DFT results

r2SCAN on HSE06 geometries predicts that an aluminum substitutional complexed with a nitrogen substitutional (Al_Ge–N_Ge) in diamond-cubic germanium (at the measured lattice, charge -1, spin 1/2, about Cs symmetry, nucleus: Ge with 4 Ge at 2.45 Å, 6.2 Å from the atom with the most spin, mean of 2 alike) (remark: this charge is never the stable one; the isotropic part lacks core polarization) has an a_iso(⁷³Ge) of -10.2 MHz and an anisotropic ⁷³Ge hyperfine coupling constant b (A∥ = a + 2b) of -1.12 MHz.